{"formula": "dissociative electron ionisation of isolated Ta(GeH3)Cl4 (products: TaCl4, GeH3⁺, 2 e⁻)", "xc": "PBE0-D3(BJ)//ωB97X-D3(BJ)", "remark": "not checked against measurements", "thermochemical reaction threshold ΔE(0 K) [eV]": 9.82}
{"formula": "gas-phase dissociative electron attachment e⁻ + ZnEt(nPr) → ZnEt + nPr⁻", "xc": "r²SCAN-D4//ωB97X-D3(BJ)", "remark": "not checked against measurements", "thermochemical reaction threshold ΔE(0 K) [eV]": 2.82}